Simulation summary

[PET-OMat-S (machine-learned potential)] Ru5Ni (R32, #155), (10-10) face, 4.0 Å film: surface energy per unit area = 2.90 J m⁻²
[GGA-PBEsol] Ti2NbRu6Al3 (P-3m1, #164), (10-10) face, 11.1 Å film: surface energy per unit area = 2.87 J m⁻²
[MACE-MPA-0 (machine-learned potential)] PbB2Se4 (I422), (100) surface, 11.1 Å film: surface energy per unit area = 0.21 J m⁻²
[r2SCAN meta-GGA] YSc5P6 (C2/m, #12), (010) face, 16.9 Å film: surface energy per unit area = 1.68 J m⁻²
[HSE03] MnCo3B2 (Fmm2, #42), (110) face, 5.4 Å film (remark: doubtful: it includes the strain energy of another functional's geometry): surface energy per unit area = 2.14 J m⁻²
[HSEsol] CaMn4Ge6 (I-42m, #121), (001) face, 4.4 Å film (remark: doubtful: it includes the strain energy of another functional's geometry): surface energy per unit area = 0.89 J m⁻²
[MACE-MPA-0+D3(BJ) (machine-learned potential)] ScBiO4 (P2/c, #13), (001) face, 5.3 Å film: surface energy per unit area = 1.20 J m⁻²
[MACE-MPA-0 (machine-learned potential)] Sr2NiCu3Si2 (P3m1, #156), (11-20) face, 4.1 Å film: surface energy per unit area = 0.99 J m⁻²
[r2SCAN meta-GGA] Ba3Ge4 (Immm, #71), (100) face, 10.6 Å film: surface energy per unit area = 0.40 J m⁻²
[MACE-MPA-0 (machine-learned potential)] NiNbO4 (I41md, #109), (100) face, 9.8 Å film: surface energy per unit area = 0.53 J m⁻²
[HISS] Zr3NbN4 (R-3m, #166), (11-20) face, 4.8 Å film (remark: doubtful: it includes the strain energy of another functional's geometry): surface energy per unit area = 2.95 J m⁻²
[rMS-RPBEl] Ni4Au2Si7 (C2/m, #12), (001) face, 14.9 Å film (remark: doubtful: it includes the strain energy of another functional's geometry): surface energy per unit area = 1.84 J m⁻²